DFT results

crystal; symmetry; case; lab value; theory; remark; result
hexagonal C2TaV; No. 187; ε_[0001] = +1%, uniaxial; -; LDA; -; volume 9.8 Å³ per atom
hexagonal CoSe; No. 194; -; -; PET-OMat-S (machine-learned potential); without LO-TO splitting; top zone-centre optical mode 224 cm-1
chalcopyrite CuInSe2; -; -; -; SevenNet-l3i5 (machine-learned potential); -; frequency of the lowest Γ-point optical mode (negative values denote imaginary frequencies) 54.07 cm-1
hexagonal Br2InP2V; No. 187; ε_[1-100] = -2%, uniaxial; -; PBE+D3(BJ); -; "lattice parameter a 3.623 Å; unit cell dimension c 11.76 Å; density 4.739 g/cm^3; average nearest-neighbor distance ⟨d_NN⟩ 2.597 Å; shortest V nearest-neighbour distance 2.379 Å; largest V–ligand distance in the first coordination shell 2.391 Å"
monoclinic ordered Cd0.75Zn0.25Te; No. 8; -; -; PBE; -; "lattice parameter a 17.01 Å; unit cell dimension b 4.574 Å; unit cell dimension c 15.87 Å; density 5.546 g/cm^3; average nearest-neighbor distance ⟨d_NN⟩ 2.774 Å; β (conventional cell) 117.7 degrees"
trigonal AlGaN3Sc; No. 156; -; -; PBE; -; heat of formation -1.00 eV atom⁻¹
monoclinic C2N3Zr5; No. 12; -; -; LAK; -; DOS within ~0.2 eV of E_F 0.261 states/eV per atom
HfS2; -; 2D slab, uniaxial strain of +3% in the sheet plane, transverse to the shortest primitive vector, no Poisson relaxation; -; PBEsol; -; "E_strained − E_unstrained 7.534 meV per atom; uniaxial stress (tension positive) 2.356 N/m"
monoclinic Ge4Si7Sn; No. 8; -; -; PET-MAD-S 1.6 (machine-learned potential); -; "G_Hill 45.07 GPa; E_VRH 112.9 GPa; Poisson's ratio (Voigt–Reuss–Hill average) 0.253; H_V (empirical estimate) 6.806 GPa; polycrystalline longitudinal sound velocity 5.986 km/s; polycrystalline transverse sound velocity 3.443 km/s"
tetragonal SZr; No. 129; +1% equibiaxial strain in (100); -; PBE; -; "DOS within ~0.2 eV of E_F 0.654 states/eV per atom; average band velocity magnitude at E_F 4.895 10⁵ m/s; E_strained − E_unstrained 1.219 meV per atom; ⟨σ_∥⟩ (tension positive) 1.171 GPa"
tetragonal MoN2Zr; No. 123; -; -; WC; -; "DOS within ~0.2 eV of E_F 0.662 states/eV per atom; average band velocity magnitude at E_F 5.004 10⁵ m/s"
wurtzite BP; -; -; BP (F-43m): shear modulus = 136 GPa, Young's modulus = 324 GPa; PBEsol; -; "G_Hill 163.8 GPa; E_VRH 371.8 GPa; elastic modulus C11 412.7 GPa; elastic modulus C12 63.33 GPa; elastic modulus C13 28.20 GPa"